Computed values

Cu4NbCd in F-43m, #216 / r2SCAN / softest optical mode frequency at q = 0 (negative if unstable): 98.30 cm^-1